DFT results

compound & case & functional & remark & result \\
\hline
amorphous mixed oxide of indium, gallium and zinc in the atomic proportions 1:3:2 & O atom (neighbours Ga at 1.84 Å (which has 4 O), In at 2.10 Å (5 O), Zn at 2.13 Å (4 O); 2.56 Å from the defect) at interstitial H (charge 0; as H on metal; nearest metals Zn at 1.9 Å, Zn at 2.5 Å, Ga at 2.5 Å, Zn at 2.7 Å and Ga at 3.0 Å) & LAK on r²SCAN geometries & a learned potential made the glass; the structure isn't a minimum in HSE06; this form is never the stable one in HSE06 & net s spin on the atom (in its PAW sphere) 0.004 electrons; net p spin on the atom (in its PAW sphere) 0.063 electrons \\
(0001)-oriented β-Si$_{3}$N$_{4}$ surface functionalized with chlorine at 6.0 atoms/nm² and NH at 6.0 groups/nm² & aniline adsorbed, 1.50 nm² cell, gas at 10 Pa & transition-state theory on r²SCAN+rVV10 & not checked against measurements & log10 of the equilibrium fractional coverage by the intact molecule, ignoring reactions (250 °C) -9.1 \\